DFT-r2SCAN predicts that vacancy-assisted gold migration in VN (P-6m2) (substituting for N, as a complex with a vacant N site) has a QTAIM (Bader) net atomic charge of Au at the saddle point of -0.53 e, a m_Au at the TS of 0.01 Bohr magnetons, a relaxation volume ΔV_rel at the transition state of 19.9 Å³, a shortest Au-N interatomic distance at the saddle point of 2.20 Å and a shortest Au-V interatomic distance at the saddle point of 2.20 Å.